DFT results

the reaction of H3O⁺(aq) with the low-k SiOCH model cluster Si(OH)3-CH3 that hydrolyzes the Si–C bond (4 extra explicit H2O, [etchant] = 1 M, direct, adduct-free alternative to the lowest pathway found) was studied in ωB97M-V/C-PCM//B3LYP-D4 (remark: this method missed its lab check; probably too high, as the hydronium must stay beside the bond), where its free energy of activation ΔG_act (25 °C, max. rise from reactants or any prior minimum) equals 170.4 kJ mol⁻¹.

Ga-O bond breaking by HF(aq) plus H3O⁺(aq) in Ga2O3 modeled as a GaF2(H2O)-OGa(OH)2(H2O) cluster (route starting with metal binding of the new group, in 1 M pre-associated etchant with 3 extra explicit solvent waters) was studied in ωB97M-V/SMD//B3LYP-D4 (remark: this method missed its lab check; the metal has fewer neighbors than in many solids, so may react far more easily than its film; the metal may hold too few waters; ωB97M-V's barriers on metals are below measured ones; forms with a further bridge, which can be much lower, were left out), where its free energy of activation ΔG_act (25 °C, max. rise from reactants or any prior minimum) equals 47.9 kJ mol⁻¹ and its decadic logarithm of the Eyring–Polanyi rate per bond in s⁻¹ at 25 °C with the pre-formed etchant complex at 1 mol dm⁻³ equals 4.4.

Within ωB97M-V/C-PCM//B3LYP-D4, the oxidation of the Si–Ge bond in Si(GeH3)2(OH)-GeH3 (a cluster model of SiGe) by aqueous H2O2 in the presence of HF (multi-step oxidation pathway, 3 extra explicit waters, 1 mol L⁻¹ pre-associated etchant) (remark: this method missed its lab check; a structure keeps a stray imaginary mode; ωB97M-V's barriers for Ge and SiGe are far above those from measured etch rates) is found to have a free energy of activation ΔG_act (25 °C, max. rise from reactants or any prior minimum) of 99.8 kJ mol⁻¹ and a decadic logarithm of the Eyring–Polanyi rate per bond in s⁻¹ at 25 °C with the pre-formed etchant complex at 1 mol dm⁻³ of -4.7.

Within PBE0-D3(BJ)/SMD//B3LYP-D4, H3O⁺-mediated hydrolysis of the Si–O bond of Si(OH)3-OH in water (no added explicit waters, c(etchant) = 1 mol dm⁻³, via an associative pathway) (remark: this method missed its lab check; with so few waters the barrier may be far off) is found to have a free energy of activation ΔG_act (25 °C, max. rise from reactants or any prior minimum) of 52.3 kJ mol⁻¹ and a log10 of the reaction rate per bond in 1/s from the Eyring equation at 25 °C with 1 M etchant of 3.6.

the aqueous cleavage of the Ga-O bond of Ga(OH)2(H2O)-OSn(OH)3 (a cluster model of an oxide of In, Ga, Zn or Sn, such as IGZO or ITO) by oxalic acid (3 further explicit waters, etchant at 1 mol/L, a path on which the metal first binds the new group) was studied in ωB97M-V/C-PCM//B3LYP-D4 (remark: this method missed its lab check; the metal has fewer neighbors than in many solids, so may react far more easily than its film; the metal may hold too few waters; ωB97M-V's barriers on metals are below measured ones; forms with a further bridge, which can be much lower, were left out), where its free energy of activation ΔG_act (25 °C, max. rise from reactants or any prior minimum) equals 52.0 kJ mol⁻¹ and its log10 of the reaction rate per bond in 1/s from the Eyring equation at 25 °C with 1 M etchant equals 3.7.

the scission by aqueous HF2⁻ of the Sn–N bond in a SnF3-NHSn(OH)3 cluster modeling the oxidized surface of tin nitride (3 added explicit waters, c(etchant) = 1 mol/L, via initial addition of the new group to the metal) was studied in LC-ωPBE-D3(BJ)/SMD//B3LYP-D4 (remark: this method missed its lab check; the metal has fewer neighbors than in many solids, so may react far more easily than its film; the metal may hold too few waters; ωB97M-V's barriers on metals are below measured ones; forms with a further bridge, which can be much lower, were left out), where its free energy of activation ΔG_act (25 °C, max. rise from reactants or any prior minimum) equals 116.9 kJ mol⁻¹ and its log10 of the reaction rate per bond in 1/s from the Eyring equation at 25 °C with 1 M etchant equals -7.7.

the oxidation of the Si–Ge bond in SiH(GeH3)(OH)-GeH3 (a cluster model of SiGe) by aqueous H2O2 in the presence of NH3 (multi-step oxidation pathway, 3 extra explicit waters, 1 mol L⁻¹ pre-associated etchant) was studied in PBE0-D3(BJ)/SMD//B3LYP-D4 (remark: this method missed its lab check; ωB97M-V's barriers for Ge and SiGe are far above those from measured etch rates), where its free energy of activation ΔG_act (25 °C, max. rise from reactants or any prior minimum) equals 38.3 kJ mol⁻¹ and its decadic logarithm of the Eyring–Polanyi rate per bond in s⁻¹ at 25 °C with the pre-formed etchant complex at 1 mol dm⁻³ equals 6.1.

Within ωB97M-V/SMD//B3LYP-D4, the aqueous cleavage of the Ge-Si bond of Ge(OH)3-SiH3 (a cluster model of SiGe) by water (helped by H3PO4) (3 further explicit waters, etchant at 1 mol/L, direct path with no adduct) (remark: this method missed its lab check; ωB97M-V's barriers for Ge and SiGe are far above those from measured etch rates) is found to have a free energy of activation ΔG_act (25 °C, max. rise from reactants or any prior minimum) of 182.1 kJ mol⁻¹, a log10 of the reaction rate per bond in 1/s from the Eyring equation at 25 °C with 1 M etchant of -19.1 and a log10 of the dilute-limit bimolecular TST rate constant per bond in M⁻¹ s⁻¹ at 25 °C of -19.1.

the Zr–O cleavage reaction Zr(OSiH3)2(OH)–OSiH3 + HF + H3O⁺ in water (zirconium silicate cluster model) (route starting with metal binding of the new group, in 1 M pre-associated etchant with 3 extra explicit solvent waters) was studied in PBE0-D3(BJ)/SMD//B3LYP-D4 (remark: this method missed its lab check; the metal has fewer neighbors than in many solids, so may react far more easily than its film; the metal may hold too few waters; ωB97M-V's barriers on metals are below measured ones; forms with a further bridge, which can be much lower, were left out), where its free energy of activation ΔG_act (25 °C, max. rise from reactants or any prior minimum) equals 38.9 kJ mol⁻¹ and its decadic logarithm of the Eyring–Polanyi rate per bond in s⁻¹ at 25 °C with the pre-formed etchant complex at 1 mol dm⁻³ equals 6.0.

water-induced Si–N bond scission in aqueous SiF3-N(CH3)2 (a molecular model of SiCN) (in neat water with 3 additional explicit waters, associative route) was studied in ωB97M-V/C-PCM//B3LYP-D4 (remark: this method missed its lab check; ωB97M-V's Si-N barriers are far below those from measured etch rates), where its free energy of activation ΔG_act (25 °C, max. rise from reactants or any prior minimum) equals 42.2 kJ mol⁻¹ and its common logarithm of the transition-state theory (TST) rate per bond per second in pure water at 25 °C equals 5.4.

the aqueous oxidation of the Si-As bond of SiH2(OH)-AsH2 (a cluster model of arsenic-doped silicon) by peracetic acid with HF (3 further explicit waters, etchant at 1 mol/L, its parts already together, multistep oxidation) was studied in ωB97M-V/C-PCM//B3LYP-D4 (remark: this method missed its lab check), where its free energy of activation ΔG_act (25 °C, max. rise from reactants or any prior minimum) equals 87.2 kJ mol⁻¹ and its decadic logarithm of the Eyring–Polanyi rate per bond in s⁻¹ at 25 °C with the pre-formed etchant complex at 1 mol dm⁻³ equals -2.5.

the aqueous cleavage of the Si-O bond of Si(OH)3-OGe(OH)3 (a cluster model of SiGe's oxide) by HF2⁻ with NH4⁺ (3 extra explicit H2O, [preassociated etchant] = 1 M, associative mechanism) was studied in ωB97M-V/C-PCM//B3LYP-D4 (remark: this method missed its lab check), where its free energy of activation ΔG_act (25 °C, max. rise from reactants or any prior minimum) equals 42.4 kJ mol⁻¹ and its decadic logarithm of the Eyring–Polanyi rate per bond in s⁻¹ at 25 °C with the pre-formed etchant complex at 1 mol dm⁻³ equals 5.4.

Within ωB97M-V/C-PCM//B3LYP-D4, the oxidation of the Ge–Si bond in GeH2(OH)-SiH3 (a cluster model of SiGe) by aqueous H2O2 in the presence of HF (multi-step oxidation pathway, 3 extra explicit waters, 1 mol L⁻¹ pre-associated etchant) (remark: this method missed its lab check; ωB97M-V's barriers for Ge and SiGe are far above those from measured etch rates) is found to have a free energy of activation ΔG_act (25 °C, max. rise from reactants or any prior minimum) of 85.8 kJ mol⁻¹ and a decadic logarithm of the Eyring–Polanyi rate per bond in s⁻¹ at 25 °C with the pre-formed etchant complex at 1 mol dm⁻³ of -2.2.

Si-Si oxidation by ClO⁻(aq) at SiH2-Si (edge of H-passivated Si10 cage, Si(100) cluster model) (stepwise oxidation mechanism, 3 additional explicit waters, etchant concentration 1 mol/L) was studied in LC-ωPBE-D3(BJ)/SMD//B3LYP-D4 (remark: this method missed its lab check; only the oxidant's O transfer was searched, and its Cl transfer may be much faster), where its free energy of activation ΔG_act (25 °C, max. rise from reactants or any prior minimum) equals 89.6 kJ mol⁻¹ and its log10 of the reaction rate per bond in 1/s from the Eyring equation at 25 °C with 1 M etchant equals -2.9.

Within r2SCAN-D4/SMD//B3LYP-D4, the aqueous cleavage of the Si-H bond of Si(SiH3)3-H (a cluster model of silicon) by HF (4 further explicit waters, etchant at 1 mol/L, associative path) (remark: this method missed its lab check) is found to have a free energy of activation ΔG_act (25 °C, max. rise from reactants or any prior minimum) of 85.7 kJ mol⁻¹ and a log10 of the reaction rate per bond in 1/s from the Eyring equation at 25 °C with 1 M etchant of -2.2.

the aqueous cleavage of the In-As bond of In(OH)2(H2O)-AsH2 (a cluster model of InAs) by OH⁻ (2 further explicit waters, etchant at 1 mol/L, hydrolysis) was studied in ωB97M-V/SMD//B3LYP-D4 (remark: this method missed its lab check; the metal has fewer neighbors than in many solids, so may react far more easily than its film; the metal may hold too few waters; ωB97M-V's barriers on metals are below measured ones), where its free energy of activation ΔG_act (25 °C, max. rise from reactants or any prior minimum) equals 111.7 kJ mol⁻¹ and its log10 of the reaction rate per bond in 1/s from the Eyring equation at 25 °C with 1 M etchant equals -6.8.